Computed values

| Compound | Symmetry | Method | Work function [eV] |
|---|---|---|---|
| (101̄0)-oriented Hf₅Ge₃ surface | P6₃/mcm | PBEsol | 4.44 |
| (213̄1)-oriented LuRu₃B₂ surface | P6/mmm | r2SCAN | 4.21 |